At the G0W0 from r2SCAN level, Tl8Al4Si2Te3Se11 in P1 shows a computed band gap by G0W0 of 2.44 eV.
At the G0W0 from r2SCAN level, ordered Cd$_{0.5}$Zn$_{0.5}$P$_{2}$ in #20 shows a computed band gap by G0W0 of 2.01 eV.
At the G0W0 from r2SCAN level, CsMgSe$_{3}$Y in #63 shows a computed band gap by G0W0 of 4.21 eV.
According to G0W0 from r2SCAN, (H$_{3}$O)Ti$_{2}$O$_{3}$(HF)F$_{3}$·2H$_{2}$O in #4 has a computed band gap by G0W0 of 4.17 eV.
According to G0W0 from r2SCAN, ordered Na$_{2}$Ba$_{0.5}$Sr$_{0.5}$O$_{2}$ in #164 has a computed band gap by G0W0 of 5.03 eV.
At the G0W0 from r2SCAN level, Al$_{4}$FrLiSb$_{2}$Te$_{4}$ in #119 shows a computed band gap by G0W0 of 2.24 eV.
Experimentally, PbSe (Fm-3m) has a band gap of 0.27 eV (approximate). According to G0W0 from r2SCAN, rock-salt lead(II) selenide in #225 has a computed band gap by G0W0 of 0.84 eV.
When GeLa3LiS7 (P63) is measured, the band gap is 3.02 eV (hexagonal). According to G0W0 from r2SCAN, GeLa$_{3}$LiS$_{7}$ in #173 (against: water) has a computed band gap by G0W0 of 3.25 eV.
According to G0W0 from r2SCAN, AuInO2F2 in P2/m has a computed band gap by G0W0 of 3.33 eV.
According to G0W0 from r2SCAN, Mo$_{2}$O$_{14}$Ta$_{2}$W in #1 has a computed band gap by G0W0 of 4.20 eV.
According to G0W0 from r2SCAN, tristrontium tungstate (Sr$_{3}$WO$_{6}$) in #148 has a computed band gap by G0W0 of 5.39 eV.
At the G0W0 from r2SCAN level, Ga7P7H3Cl3 in C2/m shows a computed band gap by G0W0 of 2.88 eV.
At the G0W0 from r2SCAN level, AlInO$_{6}$Te in #163 shows a computed band gap by G0W0 of 4.77 eV.
At the G0W0 from r2SCAN level, AsLaO$_{3}$ in #11 shows a computed band gap by G0W0 of 4.73 eV.
According to G0W0 from r2SCAN, BiLi$_{2}$O$_{6}$Ta in #146 has a computed band gap by G0W0 of 3.30 eV.
At the G0W0 from r2SCAN level, calcite-type zinc(II) carbonate shows a computed band gap by G0W0 of 6.97 eV.